First-principles data

MoCoPt14 [P4/mmm], neutral Co-on-Pt antisite (site 2 of 5), 32-atom cell / r²SCAN / mean outward shift of the defect site's first shell of neighbours -0.035 Å / largest shift of a host atom 0.040 Å
Ca2LaN2 [R-3m, No. 166] / r²SCAN+SOC / density of states within about 0.2 eV of the Fermi level 0.159 states/eV per atom
NbMo3S4Se4 [Cm, No. 8] / r²SCAN+D3(BJ) / formation energy -0.96 eV per atom
In2Ga2AlN5 [Cm], C substituting for N (next to 2 Ga and 2 In), 1 in 25 / GGA-PBEsol / substitution energy 3.40 eV
RhP3 [Im-3, No. 204], P-site Sb (SbP), 1 out of 24 / r²SCAN / density of states within about 0.4 eV of the Fermi level 0.117 states/eV per atom
Sr2SiS4 [P2_1/m, No. 11], S-site I (IS) (site 2 of 3), 1 out of 16 / TASK / net spin moment of the cell 1 μB / largest spin moment on one atom 0.278 μB
Sr6Cu5AgZn6 [P-6] / GGA-PBEsol (remark: doubtful: the cell and its end members may not have kept one structure) / energy of mixing from SrAgZn and SrCuZn in the P-62m structure 0.295 meV/atom
Cd2In2O5(11-20) surface [R3m, No. 160], 5.3 Å thick film / r²SCAN+D3(BJ) / calculated smallest direct gap 0.956 eV
CaMgGe [Pnma], (100) surface, 7.4 Å film / LDA (remark: doubtful: it includes the strain energy of another functional's geometry) / surface energy 1.06 J/m²
Nb4W5(100) surface [I4/mmm, No. 139], 4.8 Å thick film / HISS / work function 3.75 eV
Sc4RhGa3(110) surface [P4/mmm, No. 123], 11.6 Å thick film / MS0 / work function 3.96 eV
Sc5Ir4In(101) surface [P4/mmm, No. 123], 9.2 Å thick film / HSE (remark: doubtful) / work function 3.42 eV